{"formula": "ZrSeTe", "case": "freestanding sheet", "xc": "PBE+D3(BJ)", "calculated Eg [eV]": 0.30}
{"formula": "ScSbTe3", "case": "sheet, two layers, parallel, Te over Sb", "xc": "hybrid DFT (HSE06)", "remark": "doubtful: the step to a band edge, which was taken from another method's bands, may not hold here", "E_vac − E_CBM [eV]": 3.33}
{"formula": "GaInNAs", "sg": "P3m1", "xc": "DFT-PBEsol", "average volume per atom [Å3/atom]": 18.6}
{"formula": "ordered Ta0.5Nb0.5N", "sg": "P-6m2", "xc": "AM05", "average volume per atom [Å3/atom]": 10.6}
{"formula": "ordered Cd0.25Hg0.25Zn0.5Se0.5Te0.5", "sg": "Pm", "case": "1/1 SL", "xc": "PET-OMat-S (machine-learned potential)", "compression modulus [GPa]": 42}
{"formula": "Ag2CuAuPd2Sn2", "sg": "Pm", "case": "1 + 1 superlattice", "xc": "DFT-PBEsol", "average volume per atom [Å3/atom]": 16.8}
{"formula": "MnPtSe2", "sg": "Pmma", "xc": "DFT-PBEsol", "net magnetization [Bohr magnetons per atom]": 0.80}
{"formula": "ordered Sn0.5Ge0.25Si0.25", "sg": "P-4m2", "xc": "SevenNet-0 (machine-learned potential)", "average volume per atom [Å3/atom]": 28.7}
{"formula": "Hf2CN", "sg": "P-6m2", "xc": "DFT-PBEsol", "average volume per atom [Å3/atom]": 11.9}
{"formula": "ordered GaSe0.5S0.5", "case": "freestanding sheet, bilayer, one layer rotated by 180°, S at the hollow site", "xc": "PBEsol+D3", "remark": "doubtful", "IP [eV]": 5.32}
{"formula": "ordered SnS0.5Se0.5", "sg": "P4/mmm", "xc": "DFT (r2SCAN)", "remark": "doubtful: it includes the strain energy of another functional's geometry", "ΔEf [eV/atom]": -0.40}
{"formula": "SnCsIClBr", "sg": "Pmm2", "case": "2/2 SL", "xc": "DFT (r2SCAN)", "density ρ [g/cm^3]": 3.917, "mean NN distance [angstrom]": 3.080, "a-axis length [angstrom]": 5.827, "unit-cell parameter b [angstrom]": 5.982, "unit cell dimension c [angstrom]": 12.01, "average nearest-neighbor distance around I (CN = 2) [angstrom]": 3.106}